crystal & space group & theory & result \\
\hline
triclinic CsPb$_2$CrBr$_8$ & P$\bar{1}$ & r2SCAN+U+rVV10 & band centre from the valence band top (filled shells, Cr 3d) -2.22 eV; electrons per atom (filled shells, Br 4p) 5.4; band centre from the valence band top (filled shells, Br 4p) -1.66 eV \\
triclinic KAuI$_6$ & P$\bar{1}$ & r2SCAN+rVV10 & volume 41 Å³ per atom \\